Computed values

interstitial O atom in the vicinity of the a-HfO$_2$/a-InGaZn$_4$O$_7$ interface, 2.4 Å into the amorphous HfO2 from interface 1, bonded to 3 Hf + 1 O at charge +2, bonded to 4 Hf at charge -2; HISS (remark: one site in one model; a metastable level in HSE06; the glass itself may hold the carrier; the defect moves or rebonds away from this site; its depth differs with its charge; the same calculation in HSE06 missed its lab check); transition level above valence band of amorphous InGaZn4O7 (+1/0): 0.86 eV
Zn_Al defect near the interface between amorphous Al$_2$O$_3$ and the amorphous InGaZn$_4$O$_7$ beneath it, 0.9 Å into the amorphous Al2O3 from interface 2, at a site bonded to 5 O; HSE06 (remark: one site in one model; the glass itself may hold the carrier; involves a charge at which the stack's own anions bond to each other; not converged with the cell's size; this method missed its lab check); transition level above valence band of amorphous InGaZn4O7 (+1/0): 0.78 eV; transition level below conduction band of amorphous InGaZn4O7 (+1/0): 1.69 eV; transition level above valence band of amorphous Al2O3 (+1/0): 0.83 eV; transition level below conduction band of amorphous Al2O3 (+1/0): 4.61 eV